Computed values

formula; case; functional; remark; spin density integrated over the atom's Voronoi cell [electrons]; PAW-sphere s spin population of the atom [electrons]; p-orbital spin population in the atom's PAW sphere [electrons]; d-orbital spin population in the atom's PAW sphere [electrons]
4H-SiC; complex formed by a carbon-site vacancy and gallium at the silicon position, 4H polytype, charge 0, spin 1/2, on the hexagonal site of Si and the quasi-cubic site of C, about Cs symmetry, nucleus: Si with 4 C at 1.88 to 1.91 Å, 3.05 Å from the atom with the most spin; HSE06; -; 0.015; 0.002; 0.007; 0.001
zinc-blende GaP; complex formed by tellurium at the phosphorus position and oxygen at the phosphorus position, charge +1, spin 1/2, about C1 symmetry, nucleus: Ga with 3 P at 2.36 to 2.37 Å, with the most spin; HSE06; this charge is never the stable one; 0.391; 0.106; 0.202; -0.002